gaseous Pd(allyl)F⁻, doublet, anion of: (allyl)fluoropalladium | ωB97X-D3(BJ) | Hirshfeld charge on the Pd atom: 0.34 e | Hirshfeld charge on the allyl ligand: -0.71 e | Hirshfeld charge on the F atom: -0.64 e | Hirshfeld spin population on the Pd atom: 0.58 | Hirshfeld spin population on the allyl ligand: 0.38 | Hirshfeld spin population on the F atom: 0.04